Crystal & System & Theory & Remark & Result \\
\hline
Si(100)-(2×1):Br with Br–Si–Si–Br dimers & surface Si atom (bonded to Br and 3 Si; 2.1 Å below the surface's top heavy atom; one of 8 alike) & HSE06 ΔSCF on r2SCAN+rVV10 geometries & its lab check passed, but had no case like this & core-level Si 2p3/2 binding energy (from the vacuum level, calibrated to one measured line) 105.58 eV; core-level Si 2p3/2 binding-energy shift (relative to the substrate's own line) 0.77 eV \\
dried amorphous SiO2, with strained, exposed Si and 1.4 free OH per nm² & surface Si atom (bonded to H and 3 O; 1.4 Å below the adsorbate-free surface's top heavy atom) beside reacted SiHMe3 (split into C3H9Si (on O) and H (on Si)), coverage 0.69 per nm² & HSE06 ΔSCF on r2SCAN+rVV10 geometries & its lab check passed, but had no case like this; one small patch, and a learned potential made the glass; the surface is metastable, as it has a lower form; other products may be lower & core-level Si 2p3/2 binding energy (from the vacuum level of the adsorbate-free surface, calibrated to one measured line) 108.59 eV; core-level Si 2p3/2 binding-energy shift (relative to the substrate's own line) -0.27 eV \\